Simulation summary

Crystal, Symmetry, System, Functional, Remark, Result
VSn2S6, P-3m1, -, r²SCAN, -, spin polarization near EF 94.73 %; largest local magnetic moment (spin contribution) 1.384 Bohr magnetons
ZrMoO2, P-6, -, r²SCAN, doubtful: it includes the strain energy of another functional's geometry, formation energy -1.83 eV atom⁻¹
MoWS4, P-6m2, -, GGA-PBE, doubtful: it includes the strain energy of another functional's geometry, formation energy -0.87 eV atom⁻¹
LaGaTe3, P3m1, -, PBE+D3(BJ), -, volume 34.5 A^3/atom
ordered Cd0.5Hg0.5Br2, P-4m2, -, PBE+D3(BJ), -, mean clamped-ion dielectric constant 4.294
Ga3Al2P5, R3m, -, r²SCAN, -, volume 20.3 A^3/atom
GaAlSb2, P3m1, -1% biaxial strain in the (10-10) plane, PET-OMAD-S (machine-learned potential), -, energy difference ΔE with respect to the unstrained lattice 1.788 meV atom⁻¹; half-trace of the in-plane stress tensor (compression negative) -1.002 GPa
TaTiSi2, Cmmm, -, WC, -, formation energy -0.43 eV atom⁻¹
orthorhombic lutetium chromite, -, at 3 GPa, GGA-PBEsol, not the ground state, magnetic moment 0.60 μ_B/atom
Ta5NbN6, Cm, -, r²SCAN, -, formation energy -1.35 eV atom⁻¹
L10 PtPd, -, (001) plane strained biaxially by -1%, rVV10, -, N(E) within ~0.2 eV of EF 1.989 states/eV per atom; energy difference ΔE with respect to the unstrained lattice 1.951 meV atom⁻¹; half-trace of the in-plane stress tensor (compression negative) -1.906 GPa
W2Ta, Fmmm, -, PBEsol+SOC, -, N(E) within ~0.2 eV of EF 0.436 states/eV per atom; ⟨vF⟩ 7.520 10⁵ m/s
Al5P2As3, Imm2, -, GFN1-xTB (tight binding), -, ΘD (elastic) 377.4 K
W2F5, Imma, -, GGA-PBEsol, doubtful: it includes the strain energy of another functional's geometry, formation energy -1.29 eV atom⁻¹
PbSO4 (lead(II) sulfate), -, "2D form, same cell size and shape as SnSO4", GGA-PBEsol, -, VBM depth below vacuum 7.89 eV
ordered Mg0.375Hg0.375Zn0.25Se, Cmm2, -, PET-OMat-S (machine-learned potential), -, "shear modulus (VRH average) 17.84 GPa; Young's modulus E in the Hill approximation 47.37 GPa; isotropic Poisson ratio (VRH) 0.328; polycrystalline longitudinal sound velocity 3.579 km s⁻¹; speed of sound (shear waves, polycrystal) 1.812 km s⁻¹; ΘD (elastic) 200.4 K"
TaWC2, R-3m, -, LAK, -, N(E) within ~0.2 eV of EF 0.342 states/eV per atom; ⟨vF⟩ 8.075 10⁵ m/s
Pd2CoNiGe2, P-6m2, -, GGA-PBEsol, -, formation energy -0.34 eV atom⁻¹
2H-indium(III) arsenide, -, (0001) plane strained biaxially by -2%, GFN1-xTB (tight binding), -, energy difference ΔE with respect to the unstrained lattice 6.044 meV atom⁻¹; half-trace of the in-plane stress tensor (compression negative) -1.732 GPa
ordered K0.25Li0.75H2N, I-4, -, GGA-PBEsol, -, volume 10.4 A^3/atom
MnVP2, Pmn21, -, PET-MAD-S 1.6 (machine-learned potential), -, volume 12.2 A^3/atom
ordered In0.5Ga0.5AlS3, P-3m1, -, GGA-PBEsol, -, incompressibility 85 GPa
GeSb2Te4 (GST124), R3m, [1-100]–[11-20] shear strain: +1.8%, LDA, -, energy difference ΔE with respect to the unstrained lattice 0.992 meV atom⁻¹; τ 0.589 GPa
W4Mo3N7, P-6m2, P-6m2 order with 7% unlike pairs, revPBE, doubtful: it includes the strain energy of another functional's geometry, energy measured from that of the P-6m2 ordering with an unlike-pair fraction of 21% 13.23 meV atom⁻¹